Simulation summary

Compound & System & Method & Remark & Number of electrons donated to the metal gate by the defect, Bader partitioning & Minimum Hf–Ti separation across the vacancy [Å] \\
\hline
V_O in a TiN(001)/m-HfO2(010)/TiN(001) stack & 2.0 Å from the outermost electrode layer at interface 1, site with 3 Hf + 1 Ti nearest neighbours, areal density 9.4×10¹³ cm⁻² & r2SCAN & one site in one model & 0.25 & 3.10 \\